When Zr7Zn (space group Fm-3m) is calculated with r²SCAN, the colour CIELAB (L*) is 78, the colour CIELAB (a*) is 7, the colour CIELAB (b*) is 1 and the colour CIELAB (C*) is 7.

We ran r²SCAN on FeCu3 (space group P-6m2) and found that its states at the Fermi level is 0.42 per eV per atom.

We ran r²SCAN+U on Cs2NaVF6 (space group C2/m) and found that its elastic constant (C44) is 17.7 GPa, its elastic constant (C55) is 15.9 GPa, its elastic constant (C66) is 18.3 GPa, its elastic constant (C15) is 1.6 GPa, its elastic constant (C25) is -1.6 GPa and its elastic constant (C35) is -0.1 GPa.

When ScMg14Zn (space group No. 123) is calculated with r²SCAN (remark: metallic, and in good metals electrons carry most of the heat), the bulk over shear modulus is 2.30, the longitudinal sound speed is 5.57 km/s, the transverse sound speed is 2.92 km/s, the mean sound speed is 3.26 km/s, the Debye temperature is 347 K and the minimum lattice thermal conductivity is 0.81 W/(m K).